First-principles data

[HSE06] WAlO4 (tungsten aluminum oxide) in C2/m, B(O) (site 2 of 3), 1 in 24: cell parameter a = 9.172 angstrom, cell length b = 5.793 angstrom, c = 4.558 angstrom, doped-site bond distance d_avg, averaged over the 3 nearest neighbours = 2.044 angstrom, relative variation of the volume per atom = 2.411 %